DFT results

Within HSEsol, the (100) surface of Nb2RhCo2 (P4/mbm) (6.7 Å film) is found to have a vacuum work function of 4.1 eV. Within HSE06, neutral arsenic on the aluminum site (As_Al) (site 3 of 5) in ordered In₀.₁₂₅Al₀.₈₇₅As (Pmm2) (32-atom cell) (remark: doubtful) is found to have a theoretical maximum gap around the Fermi energy of 0.327 eV.